DFT results

- CdZnSe₂ [I4̄2d, #122]: r2SCAN+rVV10 electron density-of-states effective mass 0.11 m₀, 300 K effective density of conduction-band states NC 9.3e+17 cm⁻³, energy offset of the second conduction band from the first 1.82 eV, hole mass 0.71 m₀, density of states effective mass of holes 1.4 m₀, hole effective density of states (Nv) at 300 K 4e+19 cm⁻³
- C13H17NO3 [P-1]: r2SCAN+rVV10 electron density-of-states effective mass 3.6 m₀, 300 K effective density of conduction-band states NC 1.7e+20 cm⁻³, energy offset of the second conduction band from the first 0.28 eV, hole mass 10 m₀, density of states effective mass of holes 9.6 m₀, hole effective density of states (Nv) at 300 K 7.5e+20 cm⁻³
- LiNpSn₂Br₈ [P2/m, #10]: r2SCAN+rVV10 electron density-of-states effective mass 11 m₀, 300 K effective density of conduction-band states NC 9.1e+20 cm⁻³, separation between the lowest conduction band and the next one of the same spin 0.00 eV, energy separation to the opposite-spin conduction band minimum 0.48 eV, hole mass 7.3 m₀, density of states effective mass of holes 3.5 m₀
- gadolinium oxide hydroxide (GdO(OH)) [P2₁/m, #11]: r2SCAN electron density-of-states effective mass 0.62 m₀, 300 K effective density of conduction-band states NC 1.2e+19 cm⁻³, separation between the lowest conduction band and the next one of the same spin 0.41 eV, hole mass 2.2 m₀, density of states effective mass of holes 2.7 m₀, hole effective density of states (Nv) at 300 K 1.1e+20 cm⁻³
- lithium europium tetraphosphate (LiEuP₄O₁₂) [C2/c, #15]: r2SCAN electron density-of-states effective mass 24 m₀, 300 K effective density of conduction-band states NC 3e+21 cm⁻³, separation between the lowest conduction band and the next one of the same spin 0.00 eV, energy separation to the opposite-spin conduction band minimum 3.77 eV, hole mass 33 m₀, density of states effective mass of holes 11 m₀
- Zn₇O₂(AsO₆)(AsO₄) [Imma, #74]: r2SCAN electron density-of-states effective mass 0.28 m₀, 300 K effective density of conduction-band states NC 3.6e+18 cm⁻³, energy offset of the second conduction band from the first 2.27 eV, hole mass 1.6 m₀, density of states effective mass of holes 5.6 m₀, hole effective density of states (Nv) at 300 K 3.3e+20 cm⁻³
- LaMnInSe₃ [Pnma, #62]: r2SCAN+rVV10 electron density-of-states effective mass 2.7 m₀, 300 K effective density of conduction-band states NC 1.1e+20 cm⁻³, separation between the lowest conduction band and the next one of the same spin 0.00 eV, hole mass 1.3 m₀, density of states effective mass of holes 1.1 m₀, hole effective density of states (Nv) at 300 K 2.9e+19 cm⁻³
- Pb₂Cu(BO₃)₂ [P2₁/c, #14]: r2SCAN electron density-of-states effective mass 5.6 m₀, 300 K effective density of conduction-band states NC 3.3e+20 cm⁻³, separation between the lowest conduction band and the next one of the same spin 0.03 eV, energy separation to the opposite-spin conduction band minimum 1.65 eV, hole mass 5.3 m₀, density of states effective mass of holes 4.7 m₀
- K₆VBr₈ [Fm3̄m, #225]: r2SCAN+U+rVV10 electron density-of-states effective mass 1.9 m₀, 300 K effective density of conduction-band states NC 6.7e+19 cm⁻³, separation between the lowest conduction band and the next one of the same spin 0.20 eV, energy separation to the opposite-spin conduction band minimum 0.22 eV, hole mass 28 m₀, density of states effective mass of holes 17 m₀
- TlPrP₂S₇ [P2₁/c, #14]: r2SCAN+rVV10 electron density-of-states effective mass 3.4 m₀, 300 K effective density of conduction-band states NC 1.6e+20 cm⁻³, energy offset of the second conduction band from the first 0.00 eV, hole mass 1.5 m₀, density of states effective mass of holes 2.0 m₀, hole effective density of states (Nv) at 300 K 6.9e+19 cm⁻³
- Sr₂CaIrO₆ [Fm3̄m, #225]: r2SCAN electron density-of-states effective mass 1.5 m₀, 300 K effective density of conduction-band states NC 4.5e+19 cm⁻³, separation between the lowest conduction band and the next one of the same spin 0.58 eV, hole mass 1.9 m₀, density of states effective mass of holes 3.1 m₀, hole effective density of states (Nv) at 300 K 1.4e+20 cm⁻³
- CsMnS₂ [C2/c, #15]: r2SCAN+rVV10 electron density-of-states effective mass 1.3 m₀, 300 K effective density of conduction-band states NC 3.7e+19 cm⁻³, separation between the lowest conduction band and the next one of the same spin 0.10 eV, hole mass 3.3 m₀, density of states effective mass of holes 6.5 m₀, hole effective density of states (Nv) at 300 K 4.2e+20 cm⁻³
- chromium(III) tantalate (CrTaO₄) [P2/c, #13]: r2SCAN+U electron density-of-states effective mass 1.9 m₀, 300 K effective density of conduction-band states NC 6.4e+19 cm⁻³, separation between the lowest conduction band and the next one of the same spin 0.05 eV, hole mass 5.1 m₀, density of states effective mass of holes 4.6 m₀, hole effective density of states (Nv) at 300 K 2.5e+20 cm⁻³
- Dy₆CrSi₂S₁₄ [P1, #1]: r2SCAN electron density-of-states effective mass 3.4 m₀, 300 K effective density of conduction-band states NC 1.6e+20 cm⁻³, separation between the lowest conduction band and the next one of the same spin 0.01 eV, hole mass 14 m₀, density of states effective mass of holes 9.3 m₀, hole effective density of states (Nv) at 300 K 7.1e+20 cm⁻³
- GdYS3 [Pnma]: r2SCAN electron density-of-states effective mass 0.43 m₀, 300 K effective density of conduction-band states NC 7.1e+18 cm⁻³, separation between the lowest conduction band and the next one of the same spin 0.48 eV, hole mass 0.96 m₀, density of states effective mass of holes 2.0 m₀, hole effective density of states (Nv) at 300 K 6.9e+19 cm⁻³
- Rb₃(CO₃)F [R3̄c, #167]: r2SCAN electron density-of-states effective mass 0.52 m₀, 300 K effective density of conduction-band states NC 9.5e+18 cm⁻³, energy offset of the second conduction band from the first 1.53 eV, hole mass 11 m₀, density of states effective mass of holes 8.1 m₀, hole effective density of states (Nv) at 300 K 5.8e+20 cm⁻³